1. ReBrCl₃ (C2/m): r2SCAN+rVV10 shifted to the HSE06 gap refractive index at long wavelengths 2.40, electronic permittivity 5.77, refractive index at 589 nm 2.69, birefringence at long wavelengths 0.419, birefringence at 589 nm 0.664, onset of direct absorption at 1 per μm 2.45 eV
2. intermetallic Sc₄RhInGa₂ (R3̄m): r2SCAN meta-GGA plasma frequency 3.58 eV, rms Fermi velocity 4.56 ×10⁵ m/s, resistivity times mean free path 18.6 ×10⁻¹⁶ Ω m², lowest plasma frequency 3.58 eV, highest plasma frequency 3.59 eV, resistivity times mean free path along best axis 18.5 ×10⁻¹⁶ Ω m²